Calculated properties

Within r2SCAN-L, CaNiRuSi$_{2}$ (I$\bar{4}$m2, no. 119) (with the lattice vectors of CaPdRuSi$_{2}$) is found to have a density of states N(E) averaged over approximately E$_{F}$ ± 0.2 eV of 0.486 states/eV per atom. Within DFT (LDA), W$_{8}$Hg (I4/mmm, no. 139) is found to have a density of states N(E) averaged over approximately E$_{F}$ ± 0.2 eV of 0.729 states/eV per atom. Within DFT (PBEsol), TaW$_{4}$Ru (Cmm2, no. 35) is found to have a density of states N(E) averaged over approximately E$_{F}$ ± 0.2 eV of 0.819 states/eV per atom, a direction-averaged Drude plasma frequency of 5.166 eV and a product of resistivity and electron mean free path, averaged over directions of 9.862 10⁻¹⁶ Ω m². Within HSE12s, TaVPt$_{6}$ (Cmmm, no. 65) ((001) plane strained biaxially by +0.8%) is found to have a density of states N(E) averaged over approximately E$_{F}$ ± 0.2 eV of 0.434 states/eV per atom, a spin polarization around the Fermi energy of 17.76 %, a maximum local spin moment of 1.905 μ_B, an energy difference ΔE with respect to the unstrained lattice of 34.47 meV/atom and a mean in-plane normal stress in the tension-positive convention of 3.759 GPa. 3R-TaSe$_{2}$ (R3m, no. 160) was studied in LDA (VWN), where its density of states N(E) averaged over approximately E$_{F}$ ± 0.2 eV equals 0.818 states/eV per atom and its average Fermi velocity equals 2.638 10⁵ m/s. LaScRu (P4/nmm, no. 129) was studied in DFT (PBEsol), where its density of states N(E) averaged over approximately E$_{F}$ ± 0.2 eV equals 0.785 states/eV per atom, its G$_{VRH}$ equals 21.71 GPa, its E$_{VRH}$ equals 59.79 GPa, its stiffness matrix element C11 equals 88.25 GPa, its stiffness matrix element C12 equals 72.19 GPa and its stiffness matrix element C13 equals 73.33 GPa. PtAu$_{3}$ (P4/mmm, no. 123) was studied in SCAN+rVV10, where its density of states N(E) averaged over approximately E$_{F}$ ± 0.2 eV equals 0.385 states/eV per atom and its average Fermi velocity equals 8.499 10⁵ m/s. Ru2Co (P63/mmc) was studied in DFT (r2SCAN), where its density of states N(E) averaged over approximately E$_{F}$ ± 0.2 eV equals 0.885 states/eV per atom, its spin polarization around the Fermi energy equals -2.25 % and its maximum local spin moment equals 1.760 μ_B. Within DFT (LDA), Zr$_{2}$CO (R$\bar{3}$m, no. 166) (at a pressure of 4 GPa) is found to have a density of states N(E) averaged over approximately E$_{F}$ ± 0.2 eV of 0.289 states/eV per atom and an average Fermi velocity of 7.009 10⁵ m/s. Within DFT (PBEsol), TiMoGe (Pmm2, no. 25) is found to have a density of states N(E) averaged over approximately E$_{F}$ ± 0.2 eV of 0.556 states/eV per atom, a G$_{VRH}$ of 74.17 GPa, an E$_{VRH}$ of 196.3 GPa, a product of resistivity and electron mean free path, averaged over directions of 32.90 10⁻¹⁶ Ω m², a polycrystalline Poisson's ratio ν (Hill average) of 0.323 and a longitudinal wave velocity of the polycrystalline aggregate of 6.017 km/s. Within TPSS, Ti$_{4}$C$_{2}$PSe (P$\bar{6}$m2, no. 187) is found to have a density of states N(E) averaged over approximately E$_{F}$ ± 0.2 eV of 0.409 states/eV per atom. Within GAM, AlHf4N4 (I4/m) is found to have a density of states N(E) averaged over approximately E$_{F}$ ± 0.2 eV of 0.467 states/eV per atom. Within DFT (PBEsol), YHfAu$_{2}$Ge$_{2}$ (P$\bar{3}$m1, no. 164) is found to have a density of states N(E) averaged over approximately E$_{F}$ ± 0.2 eV of 0.568 states/eV per atom, a G$_{VRH}$ of 41.07 GPa, an E$_{VRH}$ of 110.0 GPa, a polycrystalline Poisson's ratio ν (Hill average) of 0.338, a longitudinal wave velocity of the polycrystalline aggregate of 3.811 km/s and a polycrystalline transverse sound velocity of 1.883 km/s. Within hybrid DFT (HSE06), ZrNbSn (I4/mmm, no. 139) ((110) plane strained biaxially by +2%) is found to have a density of states N(E) averaged over approximately E$_{F}$ ± 0.2 eV of 0.431 states/eV per atom, an energy difference ΔE with respect to the unstrained lattice of 16.97 meV/atom and a mean in-plane normal stress in the tension-positive convention of 6.165 GPa. MoIrPt (I4mm) was studied in DFT (r2SCAN), where its density of states N(E) averaged over approximately E$_{F}$ ± 0.2 eV equals 0.697 states/eV per atom, its average Fermi velocity equals 5.355 10⁵ m/s, its direction-averaged Drude plasma frequency equals 6.717 eV, its intraband plasma frequency ω$_{p}$ (E ∥ ab) equals 7.790 eV, its intraband plasma energy for polarisation parallel to the c axis equals 3.741 eV and its product of resistivity and electron mean free path, averaged over directions equals 7.328 10⁻¹⁶ Ω m². TaMo$_{2}$ (P4/mmm, no. 123) was studied in rMS-RPBEl, where its density of states N(E) averaged over approximately E$_{F}$ ± 0.2 eV equals 0.460 states/eV per atom.